BiMgO₆VZn (P2₁/m) by r2SCAN → theoretical density 5.62 g/cc, formation energy ΔEcp relative to the most competing phases 23 meV per atom, cohesive energy Ec 4.91 eV per atom